DFT-LDA run on AlTi3 (space group Fm-3m, No. 225) finished: density = 4.526 g/cm³, mean distance to the nearest neighbour = 2.729 Å, lattice constant a = 6.302 Å, mean distance from the Ti site to its 8 nearest neighbours = 2.729 Å; vs observed: AlTi3 (DO19, P63/mmc): density 4.23 g/cm³
SCAN run on O2Zr (space group C2/m, No. 12), constrained to the TiO2 lattice (remark: doubtful: a control may not isolate what it is meant to, or may not be quite as described) finished: electron effective mass = 1.57 electron masses
PW91 run on NbSi8Ta2Ti (space group Pmm2, No. 25) finished: formation energy = -0.34 eV per atom
SevenNet-l3i5 (machine-learned potential) run on C3Hf3N4Nb4 (space group Cm, No. 8) finished: volume = 11.6 Å³ per atom
GGA-PBEsol run on CaPt5 (space group P6/mmm, No. 191) finished: density = 15.77 g/cm³, mean distance to the nearest neighbour = 2.731 Å, lattice constant a = 5.320 Å, lattice constant c = 4.361 Å, mean distance from the Pt site to its first shell of neighbours = 2.665 Å; vs observed: a = 5.322, c = 4.368 Å (Cu5Ca type)
GGA-PBE run on Br6Cu2Mn, ultrathin sheet (remark: doubtful) finished: largest spin moment on one atom = 3.361 μB
GGA-PBE run on Ba2AsNbO6 (space group P4/mmm) finished: formation energy = -2.41 eV per atom
GGA-PBEsol run on BrCl2K3 (space group I4/mmm, No. 139) finished: lattice constant a = 4.500 Å, lattice constant c = 19.04 Å, density = 2.309 g/cm³, mean distance to the nearest neighbour = 3.130 Å, shortest distance from Cl to its first shell of neighbours = 3.104 Å, longest distance from Cl to its first shell of neighbours = 3.182 Å
GGA-PBEsol run on LaNO2Zr (space group Pmma, No. 51) finished: volume = 14.2 Å³ per atom
GGA-PBEsol run on Cs2Pt (space group P6_3/mmc, No. 194) (remark: doubtful) finished: volume = 35.5 Å³ per atom
HSE06@PBE run on ordered CdSe0.5Te0.5 (space group R3m, No. 160), (0001) plane strained biaxially by +2%, remaining dimensions unchanged finished: computed band gap = 0.73 eV
PET-OMat-S (machine-learned potential) run on ferberite (FeO4W), -0.8% strain applied along the [001] axis finished: energy relative to the unstrained cell = 0.401 meV/atom, uniaxial stress, positive in tension = -1.373 GPa
PBE0@PBE run on ordered Sn0.5Ge0.5HfO3, ultrathin sheet, +1.5% equibiaxial in-plane strain finished: computed smallest direct gap = 5.388 eV
GGA-PBE run on C4CrNbW2 (space group Pmm2, No. 25) finished: volume = 10.3 Å³ per atom
r2SCAN meta-GGA run on Co3NiRuSi10 (space group Imm2, No. 44), (001) plane strained biaxially by +3%, remaining dimensions unchanged (remark: doubtful) finished: energy relative to the unstrained cell = 28.97 meV/atom
PBEsol+D3(BJ) run on Se (space group P3_121, No. 152) (remark: without LO-TO splitting) finished: highest zone-center phonon = 199 cm⁻¹; vs observed: highest zone-centre phonon 237 cm⁻¹ (trigonal selenium, single crystal, A1, Raman)